Calculated properties

Q: What does GGA-PBEsol give for Al2PbZrO6 [R3] (R3 order with 50% unlike pairs)?
A: The calculated band gap is 2.09 eV.

Q: What does r2SCANh give for ZrPt2Se5Te [Cm]?
A: The calculated band gap is 1.00 eV.

Task: estimate the r²SCAN result for CsPbBr3 [P4/mbm] (+2.4% biaxial strain in the (001) plane).
Answer: calculated band gap 2.35 eV

Task: estimate the HISS result for Ba2Li6In [P-3m1].
Answer: calculated band gap 0.00 eV

Q: What does mBEEF give for C12H16CdN2O8 [C2/m]?
A: The calculated band gap is 3.75 eV.

Q: What does HSE06 give for MgGa2SiAs4 [Aem2]?
A: The calculated band gap is 1.08 eV.

As measured, Mg0.5Zn0.5O (alloy) has a band gap of 4.5 eV (film).
Task: estimate the HSE06 result for MgZnO2 [Pmmn].
Answer: calculated band gap 4.20 eV

Task: estimate the HSE06+D3 result for Sb4TeSe3I4 [P3m1].
Answer: calculated band gap 1.53 eV

Q: What does HSE06 give for HI [Fm-3m] (at 1.5 GPa)?
A: The calculated band gap is 0.00 eV.

Q: What does DD-r2SCANH give for C8H12N4 [P-1]?
A: The calculated band gap is 7.42 eV.

Q: What does TASK give for Mg2YSbO6 [R3] (on the lattice of Mg2YBiO6)?
A: The calculated band gap is 5.20 eV.

Q: What does HSE06 give for PbCdSn4S6 [P2/m] (at 6 GPa)?
A: The calculated band gap is 0.00 eV.